Calculated properties

SiH$_{2}$I* → SiH$_{2}$* + I* step on ZrSi$_{2}$(021) with Si termination and axes c < a < b by r²SCAN+rVV10//rev-vdW-DF2 (remark: not checked against measurements; a pose with a barely broken bond is lower) → ΔE$_{rxn}$ (species adsorbed separately) -0.91 eV
gas-phase dissociation Cu(nacnac)(C2H4) → Cu(nacnac) + C2H4, nacnac: N,N'-dimethyl-2,4-pentanediiminato by ωB97M-V//ωB97X-D3(BJ) (remark: not checked against measurements) → D_0 1.28 eV
polar orthorhombic (Pca21) ZrO2 with uncompensated vacancies on 3.12% of the O sites, (001) film at -2% biaxial strain, Zr32O62 cell, uniform polarization reversal with oxygen crossing the cation planes, through Pbcm by r2SCAN meta-GGA (remark: not checked against measurements) → polarization reversal barrier 115.5 meV per formula unit, E$_{reversed}$ − E$_{initial}$ (dopants fixed in place) 2.0 meV per formula unit, spontaneous polarization P$_{s}$ (half the switched charge along c) 64.5 μC cm⁻²
amorphous In-Ga-O with In:Ga = 2:1, 108 O atoms, non-defective cell, melt-quench realization 7 by HSE06 on r²SCAN geometries (remark: such values missed their lab check; a learned potential made the glass) → mean abs(C_Q) of O-17 over all sites 3.80 MHz, mean absolute ¹⁷O quadrupolar coupling constant C_Q over the 55 sites coordinated by 3 metal atoms 4.87 MHz, mean absolute ¹⁷O quadrupolar coupling constant C_Q over the 52 sites coordinated by 4 metal atoms 2.69 MHz
otherwise unpassivated Ge(001)-(2×1), reaction SiH2Cl* → SiHCl* + H* (decomposition of an adsorbed fragment; the group's H moves to a surface Ge atom that is three or more bonds from its site, and its Si atom bonds to a surface Ge atom that is two bonds from its site) at the two atoms of one dimer (Ge-SiH2Cl and Ge-Cl), 2.56 nm² slab cell by transition-state theory on rev-vdW-DF2//r²SCAN+rVV10 (remark: r2SCAN+rVV10 missed its lab check on barriers; a higher saddle may lie on the way; a state with two lone dangling bonds may have a lower, spin-polarized form; other bonds change too; the reference surface relaxed to a lower form) → log₁₀ of the first-order rate constant for barrier crossing at 300 °C, in s⁻¹ 3.0, log₁₀ of the first-order rate constant for barrier crossing at 400 °C, in s⁻¹ 4.5, log₁₀ of the first-order rate constant for barrier crossing at 500 °C, in s⁻¹ 5.5
amorphous Ga-Zn-O with Ga:Zn = 5:1, O atom (bonded to 3 Ga; 2.60 Å from the defect) at interstitial H (charge -1; as H on metal; nearest metals Ga at 1.5 Å, Ga at 2.5 Å, Ga at 2.8 Å, Ga at 2.9 Å and Ga at 2.9 Å) by HSE06 on r²SCAN geometries (remark: such values missed their lab check; a learned potential made the glass; usually not the lowest form at this charge; includes a lasting rearrangement of the glass) → electric quadrupole coupling constant C_Q of the O-17 nucleus 6.61 MHz
gas-phase reaction ZrCpBr3 → ZrCpBr2 + Br by a collision-limit estimate on ωB97M-V//PBE0-D3(BJ) (remark: not checked against measurements) → log10(k∞,max/s⁻¹) at 200 °C -24.8, log10(k∞,max/s⁻¹) at 300 °C -17.5, log10(k∞,max/s⁻¹) at 400 °C -12.4
amorphous oxide with a metal composition of In:Ga:Zn = 4:1:1, O atom (bonded to 4 In; 3.19 Å from the defect) at interstitial H (charge +1; as a hydroxyl; nearest metals In at 2.7 Å, Zn at 2.7 Å, Zn at 2.8 Å, In at 2.8 Å and In at 2.9 Å) by r2SCAN meta-GGA (remark: such values missed their lab check; a learned potential made the glass) → electric quadrupole coupling constant C_Q of the O-17 nucleus -3.00 MHz, EFG asymmetry parameter η 0.50
reaction Ni(tmeda)Cl2* → Ni(tmeda)Cl* + Cl* on Al/Ni-terminated NiAl(110) precovered with 21.9 Ni per nm², 1.64 nm² cell, tmeda: tetramethylethylenediamine by optB88-vdW//rev-vdW-DF2 (remark: the same calculation in rev-vdW-DF2 missed its lab check on clean surfaces' barriers; the program warned about an electronic state; an adsorbed state may be short-lived; further bonds break past the saddle) → activation energy (E$_{a}$) relative to the adsorbed reactant state 0.06 eV
pre-reactive complex for the protonolysis reaction Ti(NH$_{2}$)$_{2}$Br$_{2}$ + NH$_{3}$ → Ti(NH$_{2}$)$_{3}$Br + HBr in the gas phase, total electron spin 0 by r²SCAN-D4//ωB97X-D3(BJ) (remark: not checked against measurements) → 298 K enthalpy referenced to the isolated reactants -58.3 kJ/mol
hafnon (HfSiO$_{4}$), Mn$_{\mathrm{Hf}}$, charge 0, spin 3/2, about C2v symmetry, nucleus: Si with 4 O at 1.63 to 1.64 Å, 3.68 Å from the atom with the most spin, mean of 2 alike by DD-PBE0 on HSE06 geometries (remark: the isotropic part lacks core polarization) → isotropic HFCC of ²⁹Si -3.50 MHz, ²⁹Si anisotropic hyperfine parameter b (with A∥ = a + 2b) -0.43 MHz
gas-phase protolysis MoCp2Cl2 + HI → MoCp2ClI + HCl by ωB97M-V//ωB97X-D3(BJ) (remark: this method missed its lab check on activation energies; spin-contaminated) → Δ‡H at 298 K (singlet PES, referenced to separated reactants) 69.3 kJ/mol